Calculated properties

formula & space group & functional & density [g/cm³] & energy above competing phases [meV/atom] & cohesive energy [eV/atom] \\
\hline
Mg$_{3}$Ta$_{2}$O$_{8}$ & C2/c & r²SCAN & 5.84 & 57 & 6.42 \\